Calculations on the recoil ejection of SiBr from the surface of H-terminated Si(111) (initially one H per surface Si) with 7.8 H atoms per nm² replaced by Br (whole SiBr group kicked along the outward surface normal, 3 Si–Si bonds to the surface, group's Si atom 2.23 Å below the topmost atom, 1.15 nm² cell, 0 K) with r²SCAN (remark: this method missed its lab check on differences between elements' cohesive energies) yield a rigid separation energy of neutral SiBr from the surface (no atoms relaxed) of 6.06 eV.
Calculations on the recoil ejection of H from the surface of amorphous HfO2 surface with 6.7 OH per square nanometre (hydrogen at the very top of the slab, attached through 1 H–O bond, recoiling perpendicularly outward, 0 K, 1.19 nm² cell) with RPBE on r²SCAN geometries (remark: not checked against measurements; a learned potential made the glass) yield a ΔE for removal of neutral H to infinity (all atoms frozen) of 4.97 eV.
Calculations on the recoil ejection of H from the surface of H-terminated Si0.5Ge0.5(100)-(2×1) (one H per dimer atom) (velocity given to the outermost H atom at 50° from the outward normal, random unshadowed azimuth, 1 H-Ge bond to the surface, 1.22 nm² cell, T = 0 K) with RPBE on r²SCAN geometries (remark: not checked against measurements) yield a ΔE for removal of neutral H to infinity (all atoms frozen) of 2.96 eV.